At the r²SCAN level, an O atom (bonded to 2 In and 1 Ga; 3.35 Å from the defect) at interstitial H (charge +1; as a hydroxyl; nearest metals Zn at 2.5 Å, Ga at 2.5 Å, In at 2.6 Å, In at 2.8 Å and In at 2.9 Å) in amorphous In-Ga-Zn oxide (In:Ga:Zn = 3:1:2) (remark: not checked against measurements; a learned potential made the glass; without the cell's charged background, about 0.2 eV higher per unit of positive charge; with the core hole its sign may differ) shows an initial-state O 1s core-level binding energy shift relative to the O average in the defect-free film of 0.23 eV and an initial-state O 1s core-level binding energy shift relative to the same atom in the defect-free structure of -0.11 eV.
According to PBE0-D3(BJ)/SMD//B3LYP-D4, the aqueous GaCl₂(H₂O)-AsH₂ + HCl reaction (Ga–As cleavage, GaAs cluster model) (3 further explicit waters, etchant at 1 mol/L, its parts already together, an alternative to the lowest path found, a path on which the metal first binds the new group) (remark: this method missed its lab check; the vibrations don't confirm a saddle; the metal has fewer neighbors than in many solids, so may react far more easily than its film; the metal may hold too few waters; ωB97M-V's barriers on metals are below measured ones) has a ΔG‡(25 °C, largest rise from reactants or any earlier minimum) of 28.7 kJ mol⁻¹.
At the r²SCAN level, Si on Ru's site paired with one Ru vacancy in cubic ruthenium monosilicide [Pm-3m] (remark: not checked against measurements; may depend on the cell's size) shows a migration volume ΔV_m of 2.3 Å^3, a Vineyard prefactor of 52 THz and a magnitude of the unstable-mode frequency at the saddle point of 1.7 THz.
According to B3LYP-D4/C-PCM, the aqueous cleavage of the Si-Ge bond of SiH2(GeH3)-GeH3 (a cluster model of SiGe) by HF with HCl (3 further explicit waters, etchant at 1 mol/L, its parts already together, direct path with no adduct) (remark: this method missed its lab check; ωB97M-V's barriers for Ge and SiGe are far above those from measured etch rates) has a rise in G at 25 °C evaluated between the same two points as the ωB97M-V barrier of 135.3 kJ mol⁻¹.